Within DD-PBE0 on HSE06 geometries, F on C's site next to interstitial F in 4H-SiC [P63mc] (4H polytype, charge +1, spin 1/2, on the quasi-cubic site of C, about C1 symmetry, nucleus: C with 4 Si at 1.88 to 1.89 Å, 6.52 Å from the atom with the most spin) (remark: probably depends on the cell's size) is found to have an isotropic HFCC for ¹³C of 17.0 MHz, an axial component b of the carbon-13 hyperfine tensor (A∥ = a + 2b) of 0.76 MHz and a net unpaired spin inside the atomic Voronoi polyhedron of 0.010 electrons.